Calculated properties

P21/c-phase HfO2 with 6.25% of the cation sites taken by Y and 3.12% of the anion sites taken by F, relaxed lattice parameters and positions (zero stress), one Hf30Y2O62F2 SQS, no configurational averaging | HSE | ⟨ε^S⟩, static relative permittivity 16.8 | minimum principal value of the static relative permittivity tensor at fixed strain 14.2 | intermediate principal static dielectric constant at constant strain 17.4 | largest principal static εr at constant strain 18.7
layer of atomic hydrogen adsorbed on silicon-terminated C49-TiSi2(021) (cell axes ordered a < c < b), slab cell with a surface area of 1.36 nm² | r2SCAN+rVV10//rev-vdW-DF2 (remark: not checked against measurements; lies above a mixture of thinner and denser layers in rev-vdW-DF2) | adlayer formation energy per adsorbate at 7.4/nm², with gas-phase H2 as the reference state -0.31 eV
RuO3(OH) adsorbed on the Ru (10-11) facet | optB88-vdW//rev-vdW-DF2 (remark: the same calculation in rev-vdW-DF2 missed its lab check; a bond is so stretched that an adsorbate may be little more than its pieces) | ΔEf (vs. Ru(s), H2O(g), H2(g)) -0.55 eV
monoclinic (P21/c) Hf0.5Zr0.5O2 with Al on 3.12% and Sc on 3.12% of cation sites and compensating vacancies on 1.56% of O sites, relaxed lattice parameters and positions (zero stress), one Hf15Zr15AlScO63 SQS, no configurational averaging | LDA (remark: not checked against measurements) | average ion-clamped dielectric constant ε∞ 5.07
otherwise H-passivated Si(001)-(2×1) surface, band of the Si-H stretch of SiH2 bonded to C and Ge (2 modes per cell) at the reacting site after the step SiH3CH3(g) → SiH2CH3* + H* (at the two atoms of one dimer (bare Ge and bare Ge)), 2.4 nm² per periodic cell | rev-vdW-DF2 (remark: the product may have lower forms) | average bond length for the stretching mode 1.500 Å
ZnInGaO4 (R3m), Cr on In's site, ordered model, neutral, 3 unpaired electrons, averaged over directions | r2SCAN + T-matrix and Boltzmann transport (remark: this method missed its lab check; leaves out scattering by the defect's spin or reorientation; the real, disordered material conducts heat much less well) | concentration of defects at which the phonon thermal conductivity at 300 K falls by 10% 1.9e+20 per cm³
monoclinic hafnium dioxide, Rh_i, spin state with total moment 0 μB for defect charge +1 and 1 μB for defect charge 0 | DD-r2SCAN (remark: one charge is never the lowest (negative U); from an extrapolated curve; such barriers missed their lab check, and real ones can be far lower) | electron capture barrier Eb (classical, CCD, initial charge state q = +1) 0.01 eV
gaseous AsH2(OH), name: hydroxyarsine | ωB97M-V without VV10//ωB97X-D3(BJ) | permanent electric dipole moment 1.64 D
amorphous Ga-Zn-O with Ga:Zn = 2:1, H atom (neighbours Zn at 1.71 Å (which has 3 O), Ga at 1.76 Å (4 O); nearest O at 2.45 and 2.56 Å) at an O vacancy holding one H (charge 0; as H on metal; the missing O was bonded to 2 Ga and 2 Zn; nearest metals Zn at 1.7 Å, Ga at 2.1 Å, Zn at 2.4 Å, Ga at 2.5 Å and Ga at 3.5 Å) | LAK on r2SCAN geometries (remark: not checked against measurements; a learned potential made the glass; this form is never the stable one in HSE06) | ¹H isotropic hyperfine coupling constant 3.3 MHz | weakest principal hyperfine coupling to the hydrogen-1 nucleus 2.2 MHz | ¹H A-tensor principal value (middle by absolute value) 2.5 MHz | A_max(¹H) (hyperfine principal value of largest magnitude) 5.2 MHz
interstitial N in a stack of monoclinic HfO2(001) between TaC(001) electrodes, 2.0 Å from the electrode's outer plane at interface 1, 7.5×10¹³ per cm² | GGA-PBEsol (remark: one site in one model; the defect moves or rebonds away from this site; another form of the defect shifts it differently; only its sign was checked against measurements) | electron barrier shift (positive for an increase in effective work function) 0.36 eV
a-SiO2 with CH3 bonded to surface Si at 4.1 groups/nm², C atom (in C11H20O2; bonded to 4 C; one of 2 alike) of reacted 2,2,6,6-tetramethyl-3,5-heptanedione (enol) (turned into C12H23O2 (with CH3 from the slab, on Si)), coverage 0.34 × 10¹⁴ cm⁻² | HSE06 ΔSCF on r2SCAN+rVV10 geometries (remark: its lab check passed, but had no case like this; one small patch, and a learned potential made the glass; other products may be lower) | BE(C 1s) relative to E_vac of the surface prior to adsorption (single-line experimental calibration) 289.80 eV
the aqueous equilibrium [Ru(H2O)6]³⁺ + C2H3N ⇌ [Ru(C2H3N)(H2O)5]³⁺ + H2O, ligand, in any protonation state: acetonitrile | ωB97M-V/C-PCM//B3LYP-D4 with no outer waters (remark: the same calculation in ωB97M-V/SMD missed its lab check) | base-10 logarithm of the binding constant K at 25 °C 6.1
the gas-phase protolysis SiHCl3 + N2H4 → SiCl3NHNH2 + H2 | ωB97X-D3(BJ) | distance between the Si and H atoms of the reacting bond in the first reactant 1.47 Å | MBO of the reacting Si–H bond in reactant 1 0.94 | atomic charge of Si in the first reactant from Hirshfeld population analysis 0.35 e | length of the reacting H–N bond in the second reactant 1.02 Å | Mayer bond order of the reacting H-N bond in the second reactant 0.99
a-In–Ga–Zn–O with cation ratio In:Ga:Zn = 1:1:2, Zn atom (bonded to 4 O; 3.17 Å from the defect) at interstitial H (charge -1; as H on metal; nearest metals Zn at 1.7 Å, In at 1.9 Å, Zn at 3.2 Å, Ga at 3.3 Å and Ga at 3.3 Å) | r²SCAN (remark: not checked against measurements; a learned potential made the glass; usually not the lowest form at this charge; without the cell's charged background, about 0.2 eV higher per unit of positive charge; with the core hole its sign may differ) | Zn 1s binding energy shift without final-state effects, relative to the Zn average in the defect-free film 0.35 eV | initial-state contribution to the Zn 1s binding energy shift, referenced to the same atom with no defect present -0.04 eV
cadmium(II) sulfide (P63mc), I1-type BSF on (0001), 3% tensile strain normal to the plane, including the work done against the constant normal stress | PBEsol on r2SCAN geometries (remark: not checked against measurements) | fault energy per unit area 2.7 mJ/m²
amorphous In-Ga oxide (In:Ga = 1:2), 13 O atoms (those within 4 Å of the defect) at an O vacancy (charge 0; the missing O was bonded to 1 In and 2 Ga; nearest metals Ga at 1.4 Å, Ga at 2.0 Å, In at 2.1 Å, Ga at 3.4 Å and Ga at 3.4 Å) | r²SCAN (remark: not checked against measurements; a learned potential made the glass) | mean initial-state ΔEB(O 1s) relative to the same atoms with no defect -0.01 eV